First-principles data

[r2SCAN meta-GGA] Sr3Sc2P4 [C2/c, #15]: mass per unit volume = 3.17 g/cc, cohesive energy of the solid = 4.41 eV/atom
[r2SCAN meta-GGA] NaBaTaReO6 [F-43m]: calculated band gap = 0.0 eV
[r2SCAN meta-GGA] TlRuO4 [P4_2/mmc, #131]: average volume per atom = 14 Å³ per atom
[r2SCAN+rVV10] Ti2VTeSe4 [P-1, #2]: average volume per atom = 22 Å³ per atom
[r2SCAN meta-GGA] Y4Sc5Zr2Rh9B16 [P6/mmm, #191]: average volume per atom = 13 Å³ per atom
[r2SCAN+DMFT at 600 K with a fixed double counting] Nb2Mn [P4_2/mnm, #136], double counting: fixed, bands: r2scan, kelvin: 600: magnetic-ion contribution to the states at the poorer edge of the DMFT gap (0 if there is no gap or a wide band sets it) = 0.00 %
[r2SCAN meta-GGA] Ni3Pd5Cu4 [P4/mmm]: shear modulus μ = 50 GPa, modulus of elasticity = 139 GPa
[r2SCAN meta-GGA] SmAgUO5 [P2_12_12_1, #19]: average volume per atom = 14 Å³ per atom
[r2SCAN+U] Zn3CoO4 [P3m1, #156]: total magnetic moment per atom = 0.0 μB per atom
[r2SCAN meta-GGA] Zn3GaN3 [R3m, #160]: mass per unit volume = 6.30 g/cc, formation energy with respect to competing phases = 47 meV per atom, cohesive energy of the solid = 3.25 eV/atom
[r2SCAN meta-GGA] Ti2Nb7MoTe16 [P-6m2, #187], (10-10) surface: γ_surf = 0.6 J m⁻²
[r2SCAN meta-GGA] Sr12Ni4O19 [Pmmm, #47]: average volume per atom = 14 Å³ per atom